r2SCAN+rVV10 predicts that triclinic BaGa2SiS6 (space group P1) has an enthalpy of formation of -1.24 eV atom⁻¹.